First-principles data

Within transition-state theory on r2SCAN+rVV10 (no better than guessing on published processes), the initial uptake of SiH4 with no inhibitor on bare Si(100), with buckled dimers (p(2×2)) versus amorphous Si3N4 with 4.3 NH2 and 4.3 NH per nm² (precursor pressure of 10 Pa) (remark: this method missed its lab check on sticking probabilities; first steps on ideal surfaces, not a film's selectivity; one patch of a glass that a learned potential made; the slab has a lower form; this approach missed its lab check on selectivity; uptake on Si3N4 may be too low) is found to have a common logarithm of the uptake rate on bare Si normalized to that on Si3N4 at 400 °C of 10.7, a common logarithm of the uptake rate on bare Si normalized to that on Si3N4 at 500 °C of 9.4 and a common logarithm of the uptake rate on bare Si normalized to that on Si3N4 at 600 °C of 7.6.